Formula & Symmetry & observed & Method & Elastic shear modulus [GPa] & Modulus of elasticity [GPa] & Poisson's ratio ν & Theoretical density [g/cc] & Bulk modulus of elasticity [GPa] & Elastic anisotropy index Aᵁ \\
\hline
Ru2NbY & P4/mmm, no. 123 & - & DFT-r2SCAN & 69.2 & 183 & 0.32 & 9.04 & 167 & 0.29 \\
olivine-type nickel(III) phosphate & - & - & r2SCAN+U & 59.3 & 137 & 0.16 & 4.05 & 66.6 & 0.15 \\
AlPd2La & R-3m, no. 166 & - & DFT-r2SCAN & 30.1 & 81.2 & 0.35 & 7.52 & 88.7 & 0.43 \\
RuPrGe & P4/nmm, no. 129 & - & DFT-r2SCAN & 43.4 & 111 & 0.28 & 8.08 & 80.2 & 1.4 \\
CoMn7 & Im-3m, no. 229 & - & DFT-r2SCAN & 58.2 & 143 & 0.23 & 6.61 & 89.4 & 2.1 \\
CuC6H8O4·2H2O & P-1, no. 2 & - & r2SCAN+rVV10 & 15.2 & 39.6 & 0.31 & 2.05 & 21.2 & 9.2 \\
AlMnTa & Imma, no. 74 & - & DFT-r2SCAN & 128 & 298 & 0.17 & 9.72 & 149 & 0.01 \\
PtMo5V6 & Immm, no. 71 & - & DFT-r2SCAN & 101 & 267 & 0.32 & 9.53 & 243 & 0.46 \\
Mn8Ge & Fmmm, no. 69 & - & DFT-r2SCAN & 36.2 & 94.5 & 0.31 & 6.40 & 80.9 & 10 \\
GaCdAgTe3 & Cm, no. 8 & - & r2SCAN+rVV10 & 15.0 & 40.6 & 0.35 & 5.88 & 46.0 & 0.99 \\
AlZnPd4Zr2 & P-3m1, no. 164 & - & DFT-r2SCAN & 48.1 & 131 & 0.36 & 8.55 & 155 & 0.26 \\
CaCrTi(PO4)3 & R3c & - & r2SCAN+U & 66.4 & 172 & 0.30 & 3.09 & 140 & 0.05 \\
CuSrSF & P4/nmm, no. 129 & - & DFT-r2SCAN & 37.0 & 95.3 & 0.29 & 5.01 & 74.1 & 0.41 \\
CrMnBa2O6 & C2/m, no. 12 & - & r2SCAN+U & 28.6 & 77.5 & 0.36 & 5.78 & 86.6 & 9.9 \\
Rh3Sm2Ge & R-3m, no. 166 & - & DFT-r2SCAN & 49.7 & 134 & 0.34 & 10.4 & 143 & 1.5 \\
AuGeF6 & P-1, no. 2 & - & r2SCAN+rVV10 & 14.1 & 37.2 & 0.32 & 6.20 & 30.3 & 14 \\
ScZrZn17 & R3m & - & DFT-r2SCAN & 65.8 & 163 & 0.24 & 7.38 & 105 & 0.02 \\
Ru2ZnSr6O12 & C2/m, no. 12 & - & DFT-r2SCAN & 64.3 & 164 & 0.28 & 5.63 & 123 & 0.04 \\
SrYB12 & P4/mmm & - & DFT-r2SCAN & 108 & 266 & 0.23 & 3.60 & 167 & 2.2 \\
Pt2YSrP2 & P-3m1, no. 164 & - & DFT-r2SCAN & 48.7 & 127 & 0.31 & 8.50 & 105 & 0.41 \\
Y6C2Te3Se & C2/m & - & DFT-r2SCAN & 52.8 & 130 & 0.23 & 5.91 & 80.9 & 0.19 \\
In2SiTe & I-42d, no. 122 & - & r2SCAN+rVV10 & 22.2 & 57.7 & 0.30 & 5.08 & 48.3 & 0.60 \\
HgMnSe4C4N4 & I-4, no. 82 & - & DFT-r2SCAN & 3.6 & 9.5 & 0.32 & 3.54 & 6.8 & 2.5 \\
Sn3Fe & I4_1/acd, no. 142 & - & DFT-r2SCAN & 35.1 & 87.6 & 0.25 & 7.49 & 58.2 & 0.55 \\
Sb2Te2S & R-3m, no. 166 & - & r2SCAN+rVV10 & 19.8 & 49.2 & 0.24 & 5.88 & 28.1 & 1.8 \\
Bi3Zr5S & P6_3/mcm, no. 193 & - & DFT-r2SCAN & 49.4 & 129 & 0.31 & 9.30 & 109 & 0.06 \\
ZnPtF6 & P-31c & ZnPtF6 (LiSbF6 type, R-3): density 6.31 g/cm³ (powder) & DFT-r2SCAN & 28.0 & 71.3 & 0.27 & 6.41 & 50.5 & 0.72 \\
AlNb3(AsO4)6 & R3 & - & DFT-r2SCAN & 32.9 & 77.2 & 0.17 & 3.72 & 38.9 & 0.69 \\
Cs2TeOF4 & Cmcm, no. 63 & - & DFT-r2SCAN & 9.8 & 25.6 & 0.30 & 4.60 & 19.6 & 1.4 \\
C3H8CaNO7P & P2_1, no. 4 & - & r2SCAN+rVV10 & 22.1 & 55.5 & 0.25 & 2.12 & 36.3 & 0.88 \\
ZnMg2BaSi & I4mm, no. 107 & - & DFT-r2SCAN & 34.0 & 81.5 & 0.20 & 3.73 & 45.0 & 0.17 \\
Zn3Ag & P-6m2, no. 187 & - & DFT-r2SCAN & 37.8 & 100 & 0.33 & 8.42 & 97.9 & 0.34 \\